DFT results

Crystal, System, Method, Remark, "E_B(O 1s) − ⟨E_B(O 1s, defect-free film)⟩ [eV]"
InGaZnO₄ (amorphous), "O atom (neighbours Ga at 1.83 Å (which has 4 O), Zn at 1.95 Å (4 O), In at 2.06 Å (5 O); 2.53 Å from the defect) at an O vacancy (charge 0; the missing O was bonded to 1 In and 2 Zn; nearest metals Zn at 1.9 Å, In at 1.9 Å, Zn at 2.3 Å, Ga at 2.8 Å and Ga at 3.0 Å)", HSE06 ΔSCF on r²SCAN geometries, not checked against measurements; a learned potential made the glass, 0.17